[r2SCAN] Ba6Gd2W3O18 (R-3m): formation energy from the elements = -3.1 eV per atom
[r2SCAN] Zr3Al2 (P4/mbm): mean net atomic charge of Zr from Bader analysis = 0.85 e, mean net atomic charge of Al from Bader analysis = -1.28 e
[r2SCAN shifted to the HSE06 gap] hexagonal Ga2S3 (P61): lowest photon energy with direct absorption coefficient α_dir ≥ 1 μm⁻¹ = 3.16 eV, calculated optical absorption onset relative to E_g = 0.23 eV, lowest photon energy with direct absorption coefficient α_dir ≥ 10 μm⁻¹ = 4.10 eV, 589 nm absorption coefficient due to k-conserving transitions = 0.00 per μm, ideal solar cell efficiency η (thickness L = 0.5 μm, direct absorption) = 3.6 %
[HSE06] La2Fe2O7 (Fd-3m): calculated band gap = 0.0 eV